Simulation summary

Q: What does r²SCAN with HSE06 band edges give for the hydrogen interstitial in tetragonal magnesium arsenide MgAs₄ (space group P4₁2₁2)?
A: The full width at half maximum of the emission band at 300 K for hole capture at charge -1 is 0.35 eV.